the (010) Al₆AsP₂Sb₃ surface [Cm, #8] (t_film = 12.4 Å) was studied in DFT (PBEsol), where its ionization potential equals 4.9 eV.
Within DFT (PBE), the (100) Na₃PSe₄ surface [P-42₁c, #114] (t_film = 11.1 Å) is found to have an ionization potential of 5.4 eV.
Within DFT (PBEsol), the (10-10) hexagonal-diamond Ge surface [P6₃/mmc, #194] (H-terminated 6.9 Å slab) is found to have an ionization potential of 4.4 eV.
the (100) ordered Ga₀.₈Al₀.₂Sb surface [Imm2, #44] (t_film = 4.3 Å) was studied in DFT-LDA, where its ionization potential equals 5.0 eV.